Computed values

Ba2Bi2TiNb2O12 (space group Fmm2) / HSE06 / formation energy -2.54 eV/atom
Sc3Se4 (scandium selenide) (space group Pm-3m), (110) face / r2SCAN+rVV10 / work function 3.78 eV
CuFSSr (space group P4/nmm) / r2SCAN / bulk modulus 74 GPa
Lu4Ga2O9 (lutetium gallium oxide) (space group P21/c) / HSE06 / volume 13.4 Å³/atom
SrHfSe3 (strontium hafnium selenide) (space group P63/mmc), (30-31) face / r2SCAN+rVV10 (remark: perhaps lowered by a distortion) / surface energy 0.33 J/m2
YSnGe (yttrium tin germanide) (space group Cmcm) / rev-vdW-DF2 / density 6.59 g/cm³ / energy above competing phases -13 meV/atom / states at Fermi level 0.43 per eV per atom
Pb5Cu2Se6 (lead copper selenide) (space group C2/m) / HSE06 / volume 26.3 Å³/atom
Cd2ZnAlSi2As5Se (space group P1) / HSEsol / electronic permittivity 9.09 / lowest optical vibration at Γ 50 cm⁻¹ / highest vibration at Γ, with the longitudinal shift 435 cm⁻¹
cubic Laves phase Co2Y / r2SCAN / largest atomic moment 1.47 μB / magnetisation 0.50 T / size of the spin polarisation at Fermi level 75 % / lead of parallel spins over the best other order 35 meV per magnetic atom [experiment: Co2Y (amorphous): saturation moment per atom = 1.07 μB (per Co atom, extrapolated to 0 K)]
intermetallic SrCu4Zn2 (space group P21/c) / r2SCAN / mean linear thermal expansion at 300 K in the full quasi-harmonic approximation by r2SCAN 23.0 10⁻⁶/K / share of the positive part of the expansion at 300 K that modes with a negative Grüneisen parameter cancel, by r2SCAN 0.00 %
Ti3Ge (titanium germanide) (space group I-4) / r2SCAN (remark: the magnetic order is undecided) / magnetic moment 0.00 μB/atom
ZnGa2GeAs4 (space group I-42m), start: r²SCAN / G₀W₀@r2SCAN / least direct gap by G0W0 from r2SCAN 1.20 eV / excess of the least direct gap over the band gap by G0W0 from r2SCAN 0.00 eV
intermetallic HfZrCu(311) surface (space group Fmmm) / r2SCAN / surface energy 1.81 J/m2
In14O15 (space group Cm), (111) surface / r2SCAN (remark: may be polar) / surface energy 0.90 J/m2
Ba2SrC6F5 (space group P3m1) / r2SCAN / least plasma energy over polarisations 0.09 eV / ratio of the second-greatest to the greatest of the three principal plasma energies 1 / share of sunlight that a flat surface absorbs 54 % / transmittance of daylight through a film 10 nm thick 97 % / plasmonic quality −ε1/ε2 at 633 nm 0.00 / reflectance at 633 nm 56 %
La2N11Si6Y (space group P4bm) / HSE06 / theoretical band gap 4.33 eV
BaGe2Se4Te (space group I4122) / r2SCAN+rVV10 / volume 30.7 Å³/atom
intermetallic CoCu3 (space group P-6m2), double counting: fixed, bands: r2scan, kelvin: 600 / r2SCAN+DMFT at 600 K with a fixed double counting, paramagnetic, with an assumed rate for phonons (remark: with mostly assumed scattering) / resistivity at 600 K by DMFT 31 μΩ cm
AgInGa2As2S2 (space group Pmc21) / HSE06 / formation energy -0.50 eV/atom
AsIn2Te4 (space group R-3m) / rVV10 / magnetic moment 0.00 μB/atom
Sr2Se7O16 (space group P1) / PBEsol / bulk modulus 11 GPa
Cu9Sc5Se12 (copper scandium selenide) (space group P31m) / r2SCAN+rVV10 / density 5.74 g/cm³ / cohesive energy 4.48 eV/atom
YAg3Te3 (space group R3m) / r2SCAN+rVV10 / magnetic moment 0.00 μB/atom
TiMnGe (titanium manganese germanide) (space group P-62m) / revTPSS / volume 13.4 Å³/atom
B2GaLiO5 (space group Ima2) / r2SCAN / static dielectric constant 9.6
RbCu2PSe4 (space group P3121) / r2SCAN / volume 24.1 Å³/atom
AlOF (space group Cmcm) / r2SCAN / electronic permittivity by r2SCAN 2.43
La7ScMo6O30 (lanthanum scandium molybdenum oxide) (space group R-3) / r2SCAN+U / bulk modulus 111 GPa
Nb2N (space group Pbcn) / r2SCAN / formation energy -1.05 eV/atom [experiment: Nb2N (hexagonal, P63/mmc): formation enthalpy = -61.1 kcal/mol]
CdCs2GeS4 (space group Pca21) / r2SCAN+rVV10 / shear modulus 12 GPa / Young's modulus 32 GPa
Lu3BiMo2O12 (lutetium bismuth molybdenum oxide) (space group P2/c) / r2SCAN+U / shear modulus 75 GPa / Young's modulus 195 GPa
intermetallic MgPt2Be2(210) surface (space group P42/mnm) / PBEsol / work function 3.95 eV